Crystal, System, Theory, Result
gaseous IrCl(PF3)2⁺, "doublet, cation of: chlorobis(trifluorophosphine)iridium", ωB97X-D3(BJ), Ir-Cl distance 2.195 Å; shortest Ir-P distance (center to ligand) 2.137 Å; longest Ir-P distance (center to ligand) 2.227 Å; smallest Cl-Ir-P angle 105 degrees; largest Cl-Ir-P angle 152 degrees; P-Ir-P angle 90 degrees
gas-phase protolysis Ir(acac)(cod) + HCl → Ir(cod)Cl + Hacac, "Hacac: acetylacetone (enol), acac: acetylacetonate, cod: 1,5-cyclooctadiene", ωB97X-D3(BJ), Ir-Cl distance (new bond in the first product) 2.29 Å; Ir-Cl Mayer bond order (new bond in the first product) 0.84; Hirshfeld charge on the Ir in the first product 0.24 e; H-O distance (new bond in the second product) 1.01 Å; H-O Mayer bond order (new bond in the second product) 0.86